At the hybrid DFT (HSE06) level, a near-interface V_Ga at Al2SiO5/GaN(0001) (4.1 Å into GaN from interface 2, N-polarity (000-1) face of GaN touching Al2SiO5, 4 bonds to N) (remark: one site in one model; this method missed its lab check) shows an isotropic part of the 14N hyperfine tensor at the atom with the largest spin, charge state 0 of 11.8 MHz.